Simulation summary

rev-vdW-DF2 predicts that CHCHC adsorbed on Rh(111) with a precoverage of 2.0 CN nm⁻² (slab cell with a surface area of 1.01 nm²) (remark: this method missed its lab check on clean surfaces) has a formation energy (against CH4(g) and H2(g)) of 3.11 eV and a change in adsorption energy from the clean surface (positive if weaker) of 0.00 eV.
PBE0-D3(BJ) predicts that gaseous SiH3Et has a Si-H distance (centre to ligand) of 1.488 Å, a Si-C distance (centre to ligand) of 1.876 Å, an intrinsic atomic orbital charge on the central Si of 0.64 e and a Bader charge on the central Si of 2.71 e.
RPBE predicts that a single Ru adatom on Ru(0001) with 3% in-plane biaxial compression (remark: not checked against measurements; functionals disagree on its spin) has a hopping diffusion barrier in the easiest direction of 0.390 eV.
ωB97M-V//ωB97X-D3(BJ) predicts that the gas-phase abstraction Ru(EtCp)2 + H → Ru(cyclo[C(CHCH3)CHCHCHCH])(EtCp) + H2 has a Eckart tunneling factor at the highest transition state (100 °C) of 3.4, a Eckart tunneling factor at the highest transition state (200 °C) of 2.1, a Eckart tunneling factor at the highest transition state (300 °C) of 1.7 and a Eckart tunneling factor at the highest transition state (400 °C) of 1.5.
PBEsol on rescaled r2SCAN geometries (VASP) predicts that antimony substituting for silicon at a double Shockley-type stacking fault on (0001), (6,2) in Zhdanov notation, in carborundum (space group P6$_3$mc) (4H host, Zhdanov sequence running toward the Si-terminated surface, +1 charge state, energy zero at its bulk hexagonal site on the polar SF's lower-energy side) (remark: not checked against measurements; uncertain by about 0.01 eV from the potential step across the fault) has a site energy (0.9 Å from the fault's middle towards the anion face, in cubic stacking) of 0.115 eV, a site energy (1.6 Å from the fault's middle towards the cation face, in cubic stacking) of 0.179 eV and a site energy (3.5 Å from the fault's middle towards the anion face, in cubic stacking) of 0.050 eV.
r2SCAN+rVV10 predicts that wurtzite-type Al$_{0.67}$Sc$_{0.33}$N with gallium substituted on 8.33% of the cation sites ((0001)-oriented film at +1% biaxial strain, single Al$_{28}$Sc$_{16}$Ga$_4$N$_{48}$ special quasirandom structure, monodomain) (remark: not checked against measurements) has an elastic constant C11 of 301 GPa, an elastic constant C12 of 145 GPa, an elastic constant C13 of 131 GPa, an elastic constant C33 of 187 GPa and an elastic constant C44 of 107 GPa.
r2SCAN-D4/SMD//B3LYP-D4 predicts that H$_3$O⁺ attack on SiH$_2$(SiH$_3$)-SiH$_3$ (a molecular model of silicon) in water with hydrolysis of the Si–Si bond (3 additional explicit water molecules, 1 M etchant, direct pathway without adduct formation) (remark: this method missed its lab check; the change with temperature is unreliable; probably too high, as the hydronium must stay beside the bond) has a log10 of the Eyring rate per bond in s⁻¹ (80 °C, 1 mol/L of etchant) of -13.6 and a log10 of the Eyring rate per bond in s⁻¹ (160 °C, 1 mol/L of etchant) of -10.5.
rev-vdW-DF2 gives H$_2$ adsorbed on an aluminum-terminated RuAl(100) slab precovered with 14.9 fluorine atoms per nm² (slab cell with a surface area of 1.07 nm²) (remark: the surface itself rearranges) a net Bader charge on the adsorbate of 0.01 e, a work function change on adsorption of -0.05 eV and a highest harmonic wavenumber of the adsorbate of 4288 cm-1.
transition-state theory on PBEsol with r2SCAN+rVV10's prefactor predicts that a single molybdenum adatom on W(110) whose surface layer is a quarter Ni (remark: not checked against measurements; the added element's arrangement is assumed; the prefactor is assumed, and may be tenfold off) has a rate per path of exchange with a surface atom (25 °C) of 2.8e-12 s⁻¹, a rate per path of exchange with a surface atom (100 °C) of 2e-07 s⁻¹, a rate per path of exchange with a surface atom (250 °C) of 0.064 s⁻¹ and a rate per path of exchange with a surface atom (400 °C) of 73 s⁻¹.
B2GP-PLYP-D3(BJ)//ωB97X-D3(BJ) predicts that the gas-phase ion-pair formation e⁻ + InMe2(NiPr2) → InMe(NiPr2)⁺ + CH3⁻ + e⁻ (remark: not checked against measurements) has a thermochemical threshold energy at 0 K of 8.18 eV.
optB88-vdW//r2SCAN+rVV10 predicts that the reaction [C6H4N3]* + MoO2Cl2 → Cl* + [C6H4N3]MoO2Cl at a full inhibitor layer of benzotriazole (bound by benzotriazole + NH2* → C6H4N3* + NH3; 3.4 per nm²) on amorphous Si3N4 with 4.3 NH2 and 4.3 NH per nm² (1.16 nm² cell) (remark: not checked against measurements; an unconfirmed saddle; its edge-sharing tetrahedra may be unusually reactive; one patch of a glass that a learned potential made; the slab has a lower form) has a transition-state energy (relative to the separated reactants) of 0.60 eV and an activation barrier (from the adsorbed state) of 1.47 eV.
CCSD(T)//ωB97X-D3(BJ) predicts that the H-loss channel forming Sn(CF$_3$)⁻ in DEA to gaseous SnH(CF$_3$) (remark: not checked against measurements) has a thermochemical threshold energy at 0 K of 0.87 eV.